rutile titanium dioxide (No. 136), Ni interstitial defect | r2SCAN | partial atomic volume of a single added Ni atom: 11.4 Å3 | change in total magnetization of the cell upon insertion of one Ni atom: 2.56 Bohr magnetons